DFT results

| compound | space group | method | result |
|---|---|---|---|
| ZnGa2Al2 | Ibam | r²SCAN | mean Bader atomic volume of zinc 17.2 Å3; mean Bader atomic volume of gallium 22.0 Å3; mean Bader atomic volume of aluminum 13.7 Å3 |
| Ba2LaInSe4 | No. 10 | r2SCAN+rVV10 | mean Bader atomic volume of barium 28.1 Å3; mean Bader atomic volume of lanthanum 23.3 Å3; mean Bader atomic volume of indium 29.2 Å3; mean Bader atomic volume of selenium 39.0 Å3 |